Compound & Functional & Remark & Result \\
\hline
NbAl3/6H-SiC (000-1) Schottky junction & r2SCAN with HSE06 band edges & this method failed its lab check & electron barrier 1.96 eV; hole barrier 0.95 eV \\
K0.5Na0.5TaO3/PbHf0.5Ti0.5O3 heterostructure, strained to PbHf0.5Ti0.5O3 (001) & a dielectric-dependent hybrid + SOC & this method failed a lab check: barrier for electrons & electron barrier from the first layer into the second 0.402 eV \\
a-ScO1.09N0.27/GaAs heterojunction & r2SCAN with hybrid band edges & a learned potential made the glass; this method failed its lab check & electron barrier 1.56 eV; hole barrier 1.468 eV \\
tetragonal AgAlS2 (110)/cubic Si (110), coincidence cell 2 & r2SCAN+rVV10 & - & work of separation 1.57 J/m²; shortest distance across 2.18 Å; interface dipole -0.26 eV \\
monoclinic NbSb2 (20-1) on triclinic HfZrO4 (001) [baddeleyite (001)] & r2SCAN+rVV10 with HSE06 band edges & this method failed a lab check: a barrier's change between two metals on one substrate & electron barrier 1.60 eV; hole barrier 3.77 eV \\
Ag (001)/WO3 (−101) stack & r2SCAN+rVV10 with HSE06 band edges & - & electron barrier 0.05 eV \\
tetragonal RuO2 (100) on orthorhombic GdGaO3 (001) & r2SCAN+rVV10 with HSE06 band edges & this method failed a lab check: a barrier's change between two metals on one substrate; 4f levels left out & electron barrier 3.15 eV; hole barrier 2.67 eV \\
Pd on 6H-SiC(0001) & r²SCAN & - & interface energy -0.95 J/m² \\
cubic V (110)/orthorhombic Ca2Ge (011) & r2SCAN+rVV10 & this method failed a lab check: work of separation & work of separation 2.08 J/m² \\
a-ZrO2 with a Ni3Nb overlayer & r²SCAN & a learned potential made the glass; this method failed a lab check: effective work function on HfO₂ & effective work function 4.210 eV \\
cubic Ir (110)/orthorhombic GeSe (100) & r2SCAN+rVV10 & this method failed a lab check: work of separation & work of separation 2.92 J/m² \\
ErS/diamond (111) Schottky junction & r2SCAN with HSE06 band edges & this method failed its lab check; 4f levels left out & electron barrier 4.43 eV; hole barrier 0.87 eV \\
In0.125Al0.875As0.8125Sb0.1875/InP heterostructure, strained to InP (001) & HSE06 + SOC & - & electron barrier from the first layer into the second -0.514 eV; hole barrier from the first layer into the second 0.271 eV; calculated first layer's gap 1.628 eV; calculated second layer's gap 1.384 eV \\
a-HfSiO4 with a crystalline Ru overlayer & r²SCAN & a learned potential made the glass; this method failed its lab check & effective work function 4.751 eV \\
TiPt3/ZnO (10-10) Schottky junction & r²SCAN & - & interface energy 0.61 J/m² \\
film of tetragonal AgAlSe2 (103) on tetragonal CuInSe2 (103), coincidence cell 2 & r2SCAN+rVV10 & not checked against measurements & valence offset (film less substrate) -0.81 eV; conduction offset (film less substrate) 0.95 eV \\